Calculated properties

## Co2FeNi(11-20) surface [R3m], thickness t = 4.9 Å
DFT-HSE06 results
remark: doubtful: the run may have ended in a false, metastable or unconverged electronic or spin state
work function: 4.21 eV

## C4MoSi2Ta(11-20) surface [P3m1], thickness t = 7.8 Å
r2SCAN+SOC results
work function: 4.50 eV

## Pt4Ta(101) surface [I4/m], thickness t = 13.3 Å
HISS results
work function: 5.01 eV

## beta-N3U2(10-11) surface, thickness t = 8.3 Å
DFT-r2SCAN results
work function: 1.80 eV

## ZrTi2SnSe8, sheet
DFT-PBEsol results
work function: 5.50 eV

## FeNi6Pt2(001) surface [C2/m], thickness t = 7.2 Å
DFT-HSE06 results
work function: 4.67 eV

## full-Heusler GaNbNi2(110) surface, thickness t = 8.4 Å
DFT (LDA) results
work function: 4.58 eV

## IrPZr2(010) surface [P21/m], thickness t = 5.7 Å
DFT (LDA) results
work function: 3.46 eV

## Nb3N2 [R-3c], (0001) surface, 10.3 Å film
DFT (LDA) results
work function: 4.74 eV

## AlFe3, film with its surfaces parallel to the (10-10) planes, t_film ≈ 9 Å, surface ∥ parent {10-10}_hex, Ni replacing the outermost Fe
DFT-PBEsol results
work function: 4.65 eV

## AsRu6Ti5, film with its surfaces parallel to the (001) planes, ~13 Å thick, indexed on the ordered crystal's axes, outermost Ti replaced by Hf
SG4 results
work function: 4.29 eV

## Cu7Rh3(110) surface [C2/m], thickness t = 10.5 Å
r2SCAN+D3(BJ)-ATM results
work function: 4.73 eV

## MoW5(110) surface [P4/mmm], thickness t = 4.5 Å
DFT-r2SCAN results
work function: 4.61 eV

## Ni2SbSn, film with its surfaces parallel to the (010) planes, film thickness ~10 Å, plane indexed on the ordered lattice
DFT (LDA) results
work function: 4.54 eV

## CaCo2Sn2 [I4/mmm], (101) surface, 7.8 Å film
BEEF-vdW results
work function: 4.15 eV

## Ni2PdSn4(001) surface [C2/m], thickness t = 15.2 Å
r2SCAN+rVV10 results
work function: 4.44 eV

## B2Fe2N3Y3(100) surface [I4/mmm], thickness t = 3.4 Å
DFT-r2SCAN results
work function: 2.94 eV

## Bi2HfMgNi2(110) surface [I-42d], thickness t = 6.5 Å
optB88-vdW results
work function: 3.92 eV

## CuSrZn3(100) surface [Cmcm], thickness t = 12.0 Å
DFT-HSE06 results
work function: 3.44 eV

## Ga2La3Rh4(010) surface [C2/m], thickness t = 4.2 Å
DFT-r2SCAN results
work function: 3.22 eV

## BaPdP [P-6m2], (11-20) surface, 4.2 Å film
r2SCAN+SOC results
work function: 2.67 eV

## La2Pt6Zn, (0001) film, about 12 Å thick (on the ordered crystal's own axes), with Ir for the outermost Pt
mBEEF results
work function: 5.64 eV

## CuAl3 [R-3m], (11-20) surface, 5.6 Å film
MS-B86bl results
work function: 4.15 eV

## Al5Rh4Ta(110) surface [P4/mmm], thickness t = 6.2 Å
optB88-vdW results
work function: 4.84 eV

## GdSi, film with its surfaces parallel to the (010) planes, thickness of about 8 Å, with substitution of the outermost Gd by Ti
DFT-HSE06 results
work function: 4.49 eV

## Al3AuPt2Zr3(10-10) surface [P-62m], thickness t = 17.7 Å
rVV10 results
work function: 3.92 eV

## BaLaAu4, (11-20) film, about 7 Å thick (on the ordered crystal's own axes), with Ag for the outermost Au
AM05 results
work function: 2.86 eV

## GaRuScZr(110) surface [P4mm], thickness t = 4.6 Å
DFT-PBEsol results
work function: 3.87 eV

## PbYbZn, film with its surfaces parallel to the (10-10) planes, thickness t ≈ 8 Å
DFT-r2SCAN results
work function: 4.16 eV

## Al2N2Ti3V(11-20) surface [P3m1], thickness t = 5.9 Å
r2SCAN+D3(BJ) results
work function: 3.40 eV

## Mg4Zr5(100) surface [I4/mmm], thickness t = 18.8 Å
DFT-r2SCAN results
work function: 3.28 eV

## PdV(110) surface [P4/mmm], thickness t = 7.5 Å
PBEsol+SOC results
work function: 4.44 eV